CrMnTi₄ [Cmmm, orthorhombic], 1:1 superlattice | r2SCAN meta-GGA | volume: 15 Å³ per atom